ZrGeO4 (space group I41/amd) was studied in hybrid DFT (HSE06), where its E_f equals -2.65 eV per atom. Zn5O8H8Br6 (space group P-1, triclinic) was studied in r2SCAN+rVV10, where its E_f equals -1.10 eV per atom. Within DFT (r2SCAN), TiNbCN (space group R3m, rhombohedral) is found to have an E_f of -1.22 eV per atom. Within r2SCAN+rVV10, Bi2Mg6Al3SbTe6 (space group P31m, trigonal) is found to have an E_f of -0.67 eV per atom. Within r2SCAN+U+rVV10, FeSb2O(CO2)F11 (space group P1, triclinic) is found to have an E_f of -2.21 eV per atom. Within r2SCAN+rVV10, InGaSe3S2 (space group P1, triclinic) is found to have an E_f of -0.48 eV per atom. GeBr2 (space group P42/mnm) was studied in hybrid DFT (HSE06), where its E_f equals -0.53 eV per atom. Within DFT (r2SCAN), Be2GeO4 (space group Pmn21, orthorhombic) is found to have an E_f of -2.41 eV per atom. Within r2SCAN+rVV10, Ra7BaPt2Te2 (space group P3m1, trigonal) is found to have an E_f of -0.93 eV per atom. Within r2SCAN+rVV10, Ta2Ru4CdSn (space group I41/amd, tetragonal) is found to have an E_f of -0.36 eV per atom. Within r2SCAN+U, MgNiP2O7 (space group P21, monoclinic) is found to have an E_f of -2.44 eV per atom. Tl2MgSnTe4 (space group I-42m) was studied in r2SCAN+rVV10, where its E_f equals -0.51 eV per atom. Within DFT (r2SCAN), SrSnF4 (space group P4/nmm, tetragonal) is found to have an E_f of -3.31 eV per atom. Within DFT-PBEsol, Sc3SiO (space group Pm-3m) is found to have an E_f of -1.58 eV per atom. MnSe (space group P63/mmc) was studied in DFT (r2SCAN), where its E_f equals -0.91 eV per atom. Experimentally, MnSe (Fm-3m) has a formation enthalpy of -154.9 kJ/mol. Ni3Au6O14 (space group P1, triclinic) was studied in r2SCAN+U, where its E_f equals -0.35 eV per atom. Within DFT (r2SCAN), Th2NiC2 (space group I4/mmm, tetragonal) is found to have an E_f of -0.46 eV per atom. ReRhSi3 (space group Pbcn, orthorhombic) was studied in DFT-PBEsol, where its E_f equals -0.60 eV per atom. Within r2SCAN+U, calciotantite (CaTa4O11) is found to have an E_f of -3.32 eV per atom. BeB7As7Te (space group Pmm2, orthorhombic) was studied in hybrid DFT (HSE06), where its E_f equals -0.05 eV per atom. Within r2SCAN+rVV10, NaSbO2 (space group Cc) is found to have an E_f of -1.62 eV per atom. MnHf4S8 (space group F-43m) was studied in r2SCAN+rVV10, where its E_f equals -1.68 eV per atom. Within r2SCAN+U, Ba2CuMoO6 (space group Cmc21, orthorhombic) is found to have an E_f of -2.36 eV per atom. SiB4Se4 (space group I-4, tetragonal) was studied in HSEsol, where its E_f equals -0.10 eV per atom. MgSb(BF4)2F3 (space group R3, rhombohedral) was studied in r2SCAN+rVV10, where its E_f equals -3.09 eV per atom. Within DFT (r2SCAN), Hf4MoN2 (space group I4/mmm, tetragonal) is found to have an E_f of -1.16 eV per atom. CsSbAs (space group Fmmm, orthorhombic) was studied in r2SCAN+rVV10, where its E_f equals -0.39 eV per atom. Cu3Sc2InO6 (space group P63/mcm) was studied in r2SCAN+U, where its E_f equals -2.24 eV per atom. Within r2SCAN+rVV10, AgCuZnGaS4 (space group I-4) is found to have an E_f of -0.58 eV per atom. Cu2Zn3Se5 (space group R3m, rhombohedral) was studied in DFT (r2SCAN), where its E_f equals -0.56 eV per atom. RbNiGa4As2 (space group R-3m, rhombohedral) was studied in DFT (r2SCAN), where its E_f equals -0.42 eV per atom. Ni5Cu4Be4Ge (space group P4/mmm, tetragonal) was studied in DFT (r2SCAN), where its E_f equals -0.21 eV per atom.